At the harmonic transition-state theory on optB88-vdW//rev-vdW-DF2 level, the reaction AlF3* → AlF2* + F* on Al-terminated Ni2Al3(10-11) (remark: the same calculation in rev-vdW-DF2 missed its lab check on barriers) shows a log10(kf/s⁻¹) at 200 °C of 4.8, a log10(kf/s⁻¹) at 300 °C of 6.3, a log10(kf/s⁻¹) at 400 °C of 7.3, a log10(k_rev/s⁻¹) at 300 °C, per site at unit coverages of 9.1 and a log10 of the reaction probability per gas-surface collision at 300 °C of 0.0.

At the HSE06 on r2SCAN geometries level, an O atom (bonded to 1 In, 1 Ga and 1 Zn at 1.81 to 2.13 Å) in amorphous In-Ga-Zn oxide (In:Ga:Zn = 1:2:1) (defect-free, quenched sample 6) (remark: such values missed their lab check; a learned potential made the glass) shows an oxygen-17 quadrupolar coupling C_Q of 3.96 MHz.

According to HSE06 on r2SCAN geometries, an O atom (bonded to 1 In and 4 Zn; 3.35 Å from the defect) at an O vacancy holding one H (charge -1; as H on metal; the missing O was bonded to 4 Zn; nearest metals Zn at 1.7 Å, Zn at 1.7 Å, Zn at 1.9 Å, Zn at 2.3 Å and Zn at 3.2 Å) in indium zinc oxide (amorphous, 1 In per 2 Zn) (remark: such values missed their lab check; a learned potential made the glass; it may ionize in a larger cell; metals trap two of the electrons, and in HSE06 such forms are almost never as stable as charge +1; the sign means little, as η is near 1) has an oxygen-17 quadrupolar coupling C_Q of -2.11 MHz.

At the HSE06 on r2SCAN geometries level, the metal atom (of those within 4 Å) whose 1s level changes most at an O vacancy (charge +2) in gallium zinc oxide (amorphous, 5 Ga per 1 Zn) (remark: such values missed their lab check; a learned potential made the glass; most sites include a lasting rearrangement of the glass) shows an average magnitude of C_Q(⁶⁷Zn) over 7 such Zn sites of 30.7 MHz, a min abs(C_Q) of ⁶⁷Zn over 7 sites where the atom is Zn of 17.8 MHz, a 7-site maximum of the magnitude of C_Q = eQV_zz/h for Zn-67 where the atom in question is Zn of 48.1 MHz and a 1σ width of the distribution of zinc-67 quadrupolar coupling (C_Q) magnitudes over 7 Zn sites of 13.4 MHz.

According to PBEsol on r2SCAN+rVV10 geometries, an M-phase (P21/c) ZrO2 (001) film with 6 layers of metal ions and vacuum on both sides (2×1 cell, bare, doped with 1 Al for Zr and 1 F for O per 54 Å² cell, dopants in the outermost cation layer) (remark: the same calculation in r2SCAN+rVV10 missed its lab check) has a ΔE_seg vs. mid-slab site (< 0 if segregation is favored) of -1.494 eV per Al.

According to r2SCAN on r2SCAN+rVV10 geometries, one NH3 molecule in SiN:H (Si-rich, amorphous, H content 13 at.%, model Si52N56H16) (at one cell's lowest site, centred 1.93 Å from the nearest atom of the undisturbed glass, closest contact N to H 1.88 Å) (remark: not checked against measurements; the glass is a bond-switching model; for the intact gas, which may also react with the glass) has a solution energy (relative to the free gas, negative if bound) of -0.36 eV.

At the r2SCAN meta-GGA level, an SnS-type monolayer of Sn2SSe (Sn and S above, Sn and Se below) (in a form that is relaxed from a start with the two planes slid opposite ways, and the metals close together between the chalcogens, on the polar form's lattice) (remark: not checked against measurements) shows an energy relative to the polar phase of 209.71 meV per 4-atom cell.

At the PBEsol on rescaled r2SCAN geometries level, a free-standing 1.22 nm thick (100) film of PtAl (space group P213, no. 198) (10 atomic layers, both faces Al/Pt-terminated and cut 0.92 Å above the next Al/Pt layer, with 4.2 O atoms/nm² adsorbed in an ordered layer on the top face) shows a density of states at the Fermi energy per conductor atom of 0.229 states/(eV atom).

At the PBEsol on r2SCAN+rVV10 geometries level, a free-standing (010) film of 6 cation layers cut from polar orthorhombic (Pca21) HfO2 (polar axis c, 2×1 cell, bare, doped with 1 La for Hf and 1 interstitial H per 53 Å² cell, dopants in the outermost cation layer at the face with the higher vacuum level before doping) (remark: not checked against measurements) shows a solution energy with chemical potentials set by H2O, hexagonal La2O3 and monoclinic HfO2 of -2.136 eV per La and a doping-induced shift in the vacuum-level offset (high-E_vac side minus low-E_vac side, as assigned before doping) of -1.85 eV.

At the HSE06 hybrid DFT level, the carbon–carbon complex (C_O–C_Si) in alpha-quartz silica (space group P3221, no. 154) (in its lowest form at each charge) (remark: the supercell may bias an open shell's anisotropy; not checked against measurements) shows a ΔE^f (q = +1, EF = Ev, hydrostatic, ΔV/V0 = -1.5%) of -88 meV, a ΔE^f (q = +1, EF = Ev, hydrostatic, ΔV/V0 = +1.5%) of 107 meV, a strain-induced shift in formation energy under -2% in-plane biaxial strain on (001), q = +1, EF = E_VBM of -384 meV, a strain-induced shift in formation energy under +2% in-plane biaxial strain on (001), q = +1, EF = E_VBM of 504 meV, a formation enthalpy change of the defect in charge state +1 with uniaxial loading along [100] to -1% strain, preferred orientation, Fermi energy at the valence-band edge of -163 meV and a formation enthalpy change of the defect in charge state +1 with uniaxial loading along [100] to +1% strain, preferred orientation, Fermi energy at the valence-band edge of 80 meV.

According to HSE06 on r2SCAN geometries, a Ga atom (bonded to 4 O; 2.65 Å from the defect) at an O vacancy (charge +2; the missing O was bonded to 2 In, 1 Ga and 1 Zn; nearest metals In at 2.0 Å, Zn at 2.0 Å, In at 2.4 Å, Ga at 2.6 Å and Ga at 3.6 Å) in amorphous In-Ga-Zn oxide (In:Ga:Zn = 2:3:1) (remark: such values missed their lab check; a learned potential made the glass) has a quadrupole interaction constant C_Q of the ⁷¹Ga nucleus of 13.4 MHz.

According to r2SCAN+rVV10, t-PbZr0.5Ti0.5O3(001) (space group P4mm) between Rh-terminated RhAl(001) electrodes in short circuit (17 cation planes thick, ending in PbO, ordered alloy, CsCl-type RhAl strained to fit the film, abrupt single-domain model, at the interface that the polarization points away from) (remark: not checked against measurements; the electrode is strained by up to 5.2%) has an areal number density of film O to electrode Rh contacts of 6.3 per nm², a min. contact length (film O to electrode Rh) of 1.92 Å, an interatomic distance averaged over O(film)···Rh(electrode) contacts of 1.96 Å, an areal number density of film Pb to electrode Rh contacts of 6.3 per nm², a min. contact length (film Pb to electrode Rh) of 2.64 Å and an interatomic distance averaged over Pb(film)···Rh(electrode) contacts of 2.64 Å.

At the PBEsol on rescaled r2SCAN geometries level, I migration by the interstitial mechanism in TaN (space group P-6m2) (at rest I takes a site of N and pushes that atom out) (remark: not checked against measurements; the small cell strains the interstitial, raising its energy; the small cell strains the saddle, raising its energy; a lower path may have been missed) shows a migration barrier for 3D diffusion without ZPE correction of 6.98 eV and an Em for 3D diffusion (incl. r2SCAN ZPE) of 6.97 eV.

According to ωB97M-V/SMD//B3LYP-D4, the second intermediate in the aqueous cleavage of the Si-H bond of SiH(GeH3)2-H (a cluster model of SiGe) by water (helped by NH3) (3 further explicit waters, etchant at 1 mol/L, associative path; at this point: with the bond broken and a new group on the center) has a central Si atomic charge (IAO) of 0.76 e, a leaving H atom charge (IAO) of -0.56 e and a new-bond Si–O Wiberg index of 0.76.

According to rev-vdW-DF2, atomic H adsorbed on Si-terminated PtSi(011) (axes b < a < c) precovered with 10.1 Si per nm² (1.58 nm² cell) has a net QTAIM charge on the adsorbate of -0.62 e, a change in work function due to adsorption of 0.03 eV and a largest harmonic frequency of the adsorbed species of 2013 cm^-1.

At the rev-vdW-DF2 level, the reaction SiHCl3* → SiHCl2* + Cl* on Si-terminated tetragonal WSi2(112) precovered with 14.5 F per nm² (1.24 nm² cell) (remark: this method missed its lab check on clean surfaces' barriers; the surface itself rearranges; the layer rearranges into a lower form than its reference; the layer has a lower arrangement that the search missed; counts from the reactant's rearranged layer; the top may be too high, as its layer is in a higher form than the reactant's; may include a further rebuilding of the surface; only an estimate, as no saddle converged) shows an ETS − EIS, with the adsorbed reactant as initial state of 2.29 eV.

According to transition-state theory on r2SCAN+rVV10, a nickel adatom on gold (111) (remark: this method missed its lab check on barriers; the prefactor is assumed, and may be tenfold off) has an exchange rate per path with a surface atom at 25 °C of 8.8 s⁻¹, an exchange rate per path with a surface atom at 100 °C of 1800 s⁻¹, an exchange rate per path with a surface atom at 250 °C of 820000 s⁻¹ and an exchange rate per path with a surface atom at 400 °C of 2.4e+07 s⁻¹.

According to HSE06 ΔSCF on r2SCAN+rVV10 geometries, a W atom (in F5W; bonded to 5 F, and to O of the surface) of the adsorbed product of the step O-H* + WF6 → O-WF5* + HF on GaAs(110) with 1 ML of OH on Ga and 1 ML of H on As (1 ML = one per top-layer atom of that element) (coverage 0.74 per nm²) (remark: not checked against measurements; the surface is metastable, as it has a lower form; the product may have lower forms; less sure, as electrons probably drifted into a level that the hole pulls down; less sure for a transition metal in a compound) has a W 4f7/2 BE shift from W with 6 bonded F neighbors in WF6 vapor of -4.70 eV.

According to r2SCAN+rVV10, the reaction Si-O + CH3OH → Si-OCH3 + H-O of one molecule with one Si-O bond in organosilicate glass (SiCOH) with CH3/Si = 1 (Si22C22O33H66 model) (at one 1.64 Å bond picked for a low transition state, with the attacked Si bonded to 3 O and 1 C, and the leaving O to 2 Si at an angle of 127° to the bond, with the molecule beside it, before it reacts) (remark: the glass is a bond-switching model) has a Bader charge on the attacked Si atom of 3.14 e, a Bader charge on the leaving O atom of -1.64 e, a QTAIM charge of the molecule's O atom of -1.19 e and an atoms-in-molecules (AIM) net charge of the transferred hydrogen of 0.63 e.

At the harmonic transition-state theory on r2SCAN+rVV10//rev-vdW-DF2 level, the reaction Ru(acac)3* → Ru(acac)2* + acac* on Al/Ru-terminated RuAl(110) (acac: acetylacetonate) (remark: the same calculation in rev-vdW-DF2 missed its lab check on barriers; the slab's lower magnetic state isn't used) shows a log10(kf/s⁻¹) at 200 °C of 8.3, a log10(kf/s⁻¹) at 300 °C of 9.1, a log10(kf/s⁻¹) at 400 °C of 9.6, a log10(k_rev/s⁻¹) at 300 °C, per site at unit coverages of 0.1 and a log10 of the reaction probability per gas-surface collision at 300 °C of 0.0.

According to r2SCAN+rVV10//rev-vdW-DF2, the reaction Al(Me-amd)(C2H5)* → Al(C2H5)* + Me-amd* on Al/Cu-terminated η2-CuAl(001) (axes b < c < a) (Me-amd: N,N'-dimethylacetamidinate) (remark: this method puts whole depositions too far uphill) has an energy change of the surface reaction, each species adsorbed on its own of 0.63 eV.

According to HSE06 on r2SCAN geometries, an H atom (neighbours Zn at 1.62 Å (which has 3 O), In at 2.00 Å (5 O); nearest O at 2.62 and 2.86 Å) at an O vacancy holding one H (charge 0; as H on metal; the missing O was bonded to 2 In and 2 Zn; nearest metals Zn at 1.8 Å, In at 2.1 Å, Zn at 2.5 Å, In at 2.5 Å and Zn at 3.7 Å) in amorphous In-Ga-Zn oxide (In:Ga:Zn = 3:1:1) (remark: not checked against measurements; a learned potential made the glass; it may ionize in a larger cell; this form is never the stable one in HSE06) has an isotropic ¹H HFCC of 20.3 MHz, a principal ¹H hyperfine coupling constant of least magnitude of 17.9 MHz, an intermediate-magnitude principal value of the ¹H hyperfine tensor of 18.2 MHz and a largest-magnitude eigenvalue of the ¹H hyperfine matrix of 24.7 MHz.

According to HSE06-D3(BJ)//r2SCAN+rVV10, the reaction SiCl4(g) → SiCl3* + Cl* (dissociative adsorption) at the two atoms of one dimer (bare Ge and bare Ge) on otherwise Cl-terminated Ge(001)-(2×1) (2.56 nm² cell) (remark: r2SCAN+rVV10 missed its lab check on barriers) has a forward reaction barrier from the adsorbed state of 0.88 eV, an ETS − E(separated reactants) of 0.12 eV, an energy barrier of the reverse step of 1.64 eV and an energetic span δE, max(Ej − Ei) with state j after state i of 0.88 eV.

According to PBEsol at r2SCAN's lattice, the zirconium–hydrogen complex (Zr_Y–H_i) in cubic yttrium oxide (charge -1, C1 symmetry, local vibrational mode: the highest of 3) has a ν_harm of 1124 cm^-1.